When Sb on Si's site next to a vacancy of Si in diamond cubic Si [Fd-3m] (charge 0, spin 1/2, about Cs symmetry, nucleus: Si with 4 Si at 2.36 Å, 3.83 Å from the atom with the most spin) is calculated with PBEsol on HSE06 geometries (remark: the ground state is unsure), the net spin on the atom (in its Voronoi cell) is 0.036 electrons.